Computed values

We ran rev-vdW-DF2 on the reaction of adsorbed cyclo[CH(O)CHCHCHCHCH] with adsorbed O to adsorbed cyclo[CCHCH(O)CHCHCH] and OH on Mo(321) (remark: not checked against measurements) and found that its reaction energy with each species adsorbed separately is 0.72 eV.
When an O atom (bonded to 1 In and 2 Ga; 3.00 Å from the defect) at an O vacancy holding one H (charge +1; as H on metal; the missing O was bonded to 2 Ga and 1 Zn; nearest metals Ga at 1.9 Å, Zn at 2.4 Å, Ga at 2.9 Å, Ga at 3.0 Å and In at 3.5 Å) in non-crystalline InGaZnO4 is calculated with r²SCAN (remark: not checked against measurements; a learned potential made the glass; without the cell's charged background, about 0.2 eV higher per unit of positive charge; with the core hole its sign may differ), the O 1s binding energy shift without final-state effects, relative to the O average in the defect-free film is -0.09 eV and the initial-state O 1s core-level binding energy shift relative to the same atom in the defect-free structure is 0.02 eV.